1. Ru3Mg2O8 in C2/m, monoclinic: PBEsol E_f -1.49 eV atom⁻¹
2. Zr5Si4 in R-3m, rhombohedral: LDA (remark: doubtful: it includes the strain energy of another functional's geometry) E_f -0.63 eV atom⁻¹ [observed: Zr5Si4 (P41212): formation enthalpy -195.3 kcal/mol, or -0.941 eV/atom (298 K)]
3. Be2Si2NAs3 in C2: r2SCAN E_f -0.38 eV atom⁻¹
4. Y4SeS2 in R-3m, rhombohedral: r2SCAN E_f -1.91 eV atom⁻¹
5. C12H8N4O2 in C2/m, monoclinic: rVV10 E_f -0.08 eV atom⁻¹
6. ZrLa2N2Se2 in I4/mmm, tetragonal: HSE06 E_f -1.99 eV atom⁻¹
7. Sc4BSb2 in I4/mmm: N12 E_f -0.75 eV atom⁻¹
8. Sn3Ge3Se5Te in P4mm, tetragonal: PBEsol E_f -0.29 eV atom⁻¹